cyclo[C(CHC)CCCHCHCH]* → CCHCHCHC(C)CHC* on Ru(10-11) / rev-vdW-DF2 (remark: the barrier may be far too high, as the path may not begin at the reactant's lowest pose) / C-C distance in the transition state (breaking bond): 2.37 Å / magnitude of the transition state's imaginary frequency (rigid slab): 87 cm-1 / net Bader charge on the adsorbate in the transition state: -1.35 e / zero-point correction to the forward barrier: -0.06 eV
cyclo[CH(O)CHCHCHCHCH]* → CHCHCHCHCHCHO* on Rh(111) / rev-vdW-DF2 / C-C distance in the transition state (breaking bond): 1.98 Å / magnitude of the transition state's imaginary frequency (rigid slab): 421 cm-1 / net Bader charge on the adsorbate in the transition state: -0.58 e / zero-point correction to the forward barrier: -0.10 eV
splitting of CHC(C)O* into co-products CCO* and CH* on the (110) face of molybdenum / rev-vdW-DF2 / C-C distance in the transition state (breaking bond): 1.98 Å / magnitude of the transition state's imaginary frequency (rigid slab): 358 cm-1 / net Bader charge on the adsorbate in the transition state: -2.19 e / zero-point correction to the forward barrier: -0.04 eV
breakdown of CCHCHC already adsorbed on iridium (211) into CHCHC* and adsorbed C / rev-vdW-DF2 (remark: a much lower path may exist) / C-C distance in the transition state (breaking bond): 1.73 Å / magnitude of the transition state's imaginary frequency (rigid slab): 42 cm-1 / net Bader charge on the adsorbate in the transition state: -0.82 e / zero-point correction to the forward barrier: -0.06 eV